Within GGA-PBEsol, Cl diffusion within the Σ5 symmetric tilt grain boundary with (210) boundary plane and [001] tilt axis in fcc Ir (remark: the same calculation in r2SCAN missed its lab check) is found to have a segregation energy from its most stable site in bulk Ir (negative if bound) of -1.85 eV.